We ran optPBE-vdW on the (11-20) surface of CsNiBr3 in P63/mmc (14.8 Å film) (remark: doubtful: it includes the strain energy of another functional's geometry) and found that its surface energy per unit area is 0.28 J/m^2. We ran LDA on a (11-20)-oriented surface of trigonal Ca2SrN2 in P-3m1 (t_film = 11.8 Å) (remark: doubtful: it includes the strain energy of another functional's geometry) and found that its surface energy per unit area is 1.11 J/m^2. We ran HSE06 on a (010)-oriented surface of monoclinic BiFePb2O6 in C2/m (t_film = 5.7 Å) (remark: not the ground state; doubtful: it includes the strain energy of another functional's geometry) and found that its surface energy per unit area is 0.28 J/m^2. We ran PET-MAD-S 1.6 (machine-learned potential) on the (110) surface of Hf3SiN in Cmcm (6.4 Å film) and found that its surface energy per unit area is 2.37 J/m^2. We ran r2SCAN on a (100)-oriented surface of orthorhombic VCuK2S4 in Fddd (t_film = 5.3 Å) and found that its surface energy per unit area is 0.87 J/m^2. When the (110) surface of Sc3Ru2Ni in P4/mmm (9.0 Å film) is calculated with vdW-DF3-opt2 (remark: doubtful: it includes the strain energy of another functional's geometry), the surface energy per unit area is 2.09 J/m^2. When a (100)-oriented surface of tetragonal SnNbTa in I4mm (t_film = 7.0 Å) is calculated with r²SCAN+SOC, the surface energy per unit area is 2.27 J/m^2. We ran MACE-MPA-0 (machine-learned potential) on a (111)-oriented surface of cubic Cu2Co in Fm-3m (t_film = 12.5 Å) and found that its surface energy per unit area is 0.85 J/m^2. We ran PET-OMat-S (machine-learned potential) on a (100)-oriented surface of tetragonal FeNi3 in P4/nmm (t_film = 4.9 Å) and found that its surface energy per unit area is 2.46 J/m^2. When a (11-20)-oriented surface of hexagonal InTi4SbN2 in P-6m2 (t_film = 4.7 Å) is calculated with r2SCAN, the surface energy per unit area is 1.52 J/m^2. We ran PET-MAD-S 1.6 (machine-learned potential) on the (001) surface of Cs2MoO2S2 in C2/c (4.4 Å film) and found that its surface energy per unit area is 0.16 J/m^2. When a (100)-oriented surface of tetragonal InPd2Y2 in P4/mbm (t_film = 15.3 Å) is calculated with r2SCAN, the surface energy per unit area is 1.41 J/m^2.